First-principles data

WTaS2Se2 in P-6m2, #187, P_S defect, 1 in 8 | PBE+D3(BJ) | substitution energy: 1.59 eV
Hg3Cd3SSe5 in P3m1, #156, Br_Se defect (site 3 of 5), 1 in 15 | PET-MAD-S 1.6 (machine-learned potential) | substitution energy: -0.31 eV
CoWSi4 in P4/mmm, #123, Mn_Co defect, 1 in 4 | PBEsol | substitution energy: 0.57 eV
ullmannite-type PdSbSe, S_Se defect, 1 in 8 | PBEsol | substitution energy: 0.02 eV
AuSb2 in Pa-3, #205, As_Sb defect, 1 in 16 | PBEsol | substitution energy: 0.22 eV
Ga3InSe3S in P3m1, #156, As_Se defect (site 1 of 3), 1 in 12 | PBE+D3 (remark: doubtful: it includes the strain energy of another functional's geometry) | substitution energy: 1.37 eV
InSc5N6 in Cmmm, #65, O_N defect (site 3 of 4), 1 in 12 | MACE-MPA-0 (machine-learned potential) | substitution energy: -3.21 eV
Zn7S4Se2Te in R3m, Ga substituting for Zn (site 5 of 7), 1 in 21 | r2SCAN | substitution energy: 1.77 eV
ordered Sn0.25Ge0.375Si0.375 in P1, #1, Bi_Sn defect (next to 3 Si and 1 Sn), 1 in 8 | r²SCAN+rVV10 (remark: doubtful) | substitution energy: 1.12 eV
Al2NiNb in I-4m2, #119, Si_Al defect (site 2 of 2), 1 in 18 | PW91 (remark: doubtful: it includes the strain energy of another functional's geometry) | substitution energy: -0.10 eV
CoSi2 in I4/mmm, #139, Sn_Si defect, under -1.2% of biaxial strain in the (001) plane, 1 in 16 | PET-MAD-S 1.6 (machine-learned potential) | substitution energy: 1.82 eV
CuNb in P63/mmc, #194, Sc_Nb defect, 1 in 16 | PBEsol | substitution energy: -1.06 eV
AlScSe3 in P3m1, #156, Sn_Al defect, 1 in 7 | rev-vdW-DF2 | substitution energy: 2.00 eV
Si2CGe in R3m, #160, B_C defect, 1 in 7 | PW91 (remark: doubtful: it includes the strain energy of another functional's geometry) | substitution energy: -1.66 eV
TaSiC2 in P3m1, #156, Nb_Ta defect (site 1 of 2), under +1.5% of biaxial strain in the (0001) plane (on the ordered crystal's own axes), 1 in 8 | PBEsol (remark: doubtful: it includes the strain energy of another functional's geometry) | substitution energy: 0.17 eV
WGeSi in Amm2, #38, Bi_Ge defect (next to 5 Ge and 5 W), 1 in 8 | r2SCAN | substitution energy: 2.99 eV
Sn2TaS5Se in P3m1, #156, Br_S defect (site 4 of 5), 1 in 20 | r²SCAN+D3(BJ) | substitution energy: -0.32 eV
Pt5S2Se8 in P-3m1, Cl substituting for Se (site 2 of 4), 1 in 32 | PBE+D3(BJ) | substitution energy: 0.44 eV
NbTaN in P31m, #157, C_N defect (site 2 of 2), 1 in 9 | r2SCAN | substitution energy: 1.20 eV
perovskite CdCsF3, Ag_Cd defect, 1 in 7 | PBEsol | substitution energy: 3.41 eV
MoPt2Si3 in Pmc21, Al substituting for Si (next to 1 Mo, 5 Pt and 2 Si), 1 in 12 | r²SCAN+SOC (remark: doubtful: it includes the strain energy of another functional's geometry) | substitution energy: -0.43 eV
hexagonal close-packed Os, Co_Os defect, 1 in 36 | SevenNet-0 (machine-learned potential) | substitution energy: 0.56 eV
ordered Hg0.75Zn0.25Te in P-43m, #215, Sb_Te defect, 1 in 16 | LDA (remark: doubtful: it includes the strain energy of another functional's geometry) | substitution energy: 0.90 eV
TiSiC2 in P3m1, #156, In_Ti defect (site 3 of 3), 1 in 9 | r2SCAN | substitution energy: 3.56 eV